First-principles data

formula & symmetry & case & functional & remark & result \\
\hline
2H-MoSe2 & P63/mmc & Cd on Mo's site & DD-RSH-CAM & a charge may not be stable & zero phonon line (hole capture at charge -2) 1.10 eV; relaxation energy (hole capture at charge -2) 0.03 eV; emission peak if radiative (hole capture at charge -2) 1.06 eV; emission width at 300 K (hole capture at charge -2) 0.09 eV \\
amorphous oxide with a metal composition of In:Ga:Zn = 4:1:1 & - & O atom (bonded to 2 In and 2 Ga; 2.45 Å from the defect) at an O vacancy with one H 4.1 Å away (charge -1; as H on metal; the missing O was bonded to 3 In and 1 Ga; the metals nearest to the vacant site are In at 1.6 Å, In at 1.7 Å, In at 2.5 Å, In at 3.3 Å and In at 3.4 Å) & LAK on r2SCAN geometries & such values missed their lab check; a learned potential made the glass; it may ionize in a larger cell; metals trap two of the electrons, and in HSE06 such forms are almost never as stable as charge +1 & quadrupole coupling C_Q of ¹⁷O -2.09 MHz \\
amorphous-phase In2O3 & - & In atom (bonded to 5 O; to 6 O without the defect; 2.66 Å from the defect) at an O vacancy holding one H (charge +1; as H on metal; the missing O was bonded to 4 In; nearest metals In at 1.9 Å, In at 2.2 Å, In at 2.2 Å, In at 2.7 Å and In at 3.4 Å) & HSE06 on r2SCAN geometries & such values missed their lab check, which had only other elements; a learned potential made the glass & quadrupole coupling C_Q of ¹¹⁵In 168 MHz \\
PtAl2 & Fm-3m & fluorite-type structure, in tension along [221], other stresses relaxed & DFT-PBEsol & the same calculation in r2SCAN missed its lab check; in r2SCAN an instability sets in before the peak & ideal tensile strength (first peak of the true stress) 18.9 GPa \\